Computed values

Hf₂Ge₂PI [P4mm] | PBE | frequency of the lowest Γ-point optical mode (negative values denote imaginary frequencies): 67.19 cm⁻¹
TiPtSi [F4̄3m] | PBE | theoretical lowest direct bandgap: 1.759 eV
rock salt lanthanum monoxide [Fm3̄m] | PET-MAD-S 1.6 (machine-learned potential) | V/N: 17.1 Å^3/atom
HfVS₄ [P2₁/m] | r2SCAN | net magnetization: 0.17 μB/atom
Zn6SeSTe4 [C222] | r2SCAN | heat of formation: -0.65 eV atom⁻¹
Ta₂TiMoC₂ [P3m1] | r2SCAN | V/N: 13.3 Å^3/atom
defect chalcopyrite cadmium selenogallate, -0.75% biaxial strain in the (110) plane | HSE06@PBE | theoretical band gap Eg: 2.26 eV; vs experimental value: unstrained CdGa2Se4 (defect chalcopyrite, I-4): band gap 2.43 eV (298 K)
CuAlSiSe4 [Ama2] | LDA | theoretical band gap Eg: 0.00 eV
MgGeZn2O4 [Ima2] | MACE-MPA-0 (machine-learned potential) (remark: without LO-TO splitting) | highest-frequency Γ mode without LO–TO splitting: 523 cm⁻¹
Sc₃AlO₆ [R3] | PBE | K0: 181 GPa
lanthanum disilicide [P4₁32] | PBEsol (remark: without LO-TO splitting) | highest-frequency Γ mode without LO–TO splitting: 431 cm⁻¹
A15 Nb3Pt [Pm-3n], +2% biaxial strain in the (001) plane | PET-OMat-S (machine-learned potential) | E(ε) − E(0): 17.54 meV/atom | avg. in-plane stress (+ = tension): 7.762 GPa